With DFT-PBEsol, we obtain for a cadmium-on-aluminum substitution in hexagonal AlNi$_{2}$Nb (P6$_{3}$/mmc) (1 out of 8) a substitution energy of 1.89 eV.